GGA-PBE run on CdHgTe2 [P-4m2] (remark: doubtful: it includes the strain energy of another functional's geometry) finished: energy of mixing from HgTe and CdTe in the F-43m structure = 4.534 meV/atom